{"compound": "BaFe2(P2O7)2", "space_group": "P-1, no. 2", "method": "r²SCAN+U shifted to the HSE06 gap", "refractive index n (λ → ∞)": 1.69, "high-frequency dielectric constant": 2.86, "refractive index at 589 nm": 1.72, "birefringence Δn at long wavelengths": 0.039, "double refraction for 589 nm light": 0.044, "Vd": 30}
{"compound": "Ni2GaGe", "space_group": "P2_1, no. 4", "method": "r2SCAN", "CIE L*": 79, "a* value": 1, "colour coordinate b*": 6, "chroma C*": 6}
{"compound": "TlNiPaS3", "space_group": "Cmcm", "method": "r2SCAN", "a-axis hole effective mass [m₀]": 1.4, "m*h,∥c [m₀]": 14, "hole mass along the b-axis [m₀]": 42}
{"compound": "In2Te5", "space_group": "C2/m", "method": "r²SCAN+rVV10", "In 5s orbital occupancy per atom": 1.1, "occupied In 5s band center relative to the valence band maximum [eV]": -5.87, "In 5p orbital occupancy per atom": 1.7, "Te 5s orbital occupancy per atom": 1.8, "occupied Te 5s band center relative to the valence band maximum [eV]": -10.77, "Te 5p orbital occupancy per atom": 4.2}
{"compound": "Cu3(SeO3)2Br2", "space_group": "C2/m, no. 12", "method": "r²SCAN+rVV10", "net magnetic moment μ [Bohr magnetons per atom]": 0.00}
{"compound": "Ti6VIn", "space_group": "R-3m, no. 166", "method": "r²SCAN + spin-orbit coupling", "orbital contribution to the V magnetic moment with spins oriented along the c axis [Bohr magnetons]": -0.023, "orbital contribution to the In magnetic moment with spins oriented along the c axis [Bohr magnetons]": -0.003, "mL(V) with spins along the a direction [Bohr magnetons]": -0.022, "mL(In) with spins along the a direction [Bohr magnetons]": -0.003}
{"compound": "Na2PaPuSe4", "space_group": "P2/m", "method": "HSE06", "computed band gap [eV]": 0.00}
{"compound": "CaMg2Zn2Ga2", "space_group": "R-3m, no. 166", "method": "r2SCAN", "hyperbolic spectral bandwidth Δ(ħω) [eV]": 0.00, "interband ε2 averaged over 800–2500 nm": 19}
{"compound": "BiGaO3", "space_group": "Pmc2_1, no. 26", "method": "r2SCAN", "stiffness matrix element C44 [GPa]": 48.4, "stiffness matrix element C55 [GPa]": 59.4, "stiffness matrix element C66 [GPa]": 84.7}
{"compound": "La2PtCu3Sn4", "space_group": "P-4m2", "method": "r2SCAN", "unscreened Drude plasma energy [eV]": 4.31, "lowest principal unscreened plasma frequency [eV]": 3.43, "lowest plasmon energy [eV]": 12.97, "negative of the ratio of the real to the imaginary part of the permittivity at 633 nm": 0.14, "solar-weighted absorptance of an optically thick sample [%]": 41, "visible light transmission (VLT) through a 10 nm film [%]": 28}
{"compound": "Ag2ZnP2S6", "space_group": "C2/c", "method": "HSE06", "computed minimum direct energy gap [eV]": 2.98, "computed SOC-corrected band gap [eV]": 2.97}
{"compound": "MgAu3Sn", "space_group": "Pmmn", "method": "r2SCAN", "CIE L*": 90, "a* value": 0.00, "colour coordinate b*": 5, "chroma C*": 5}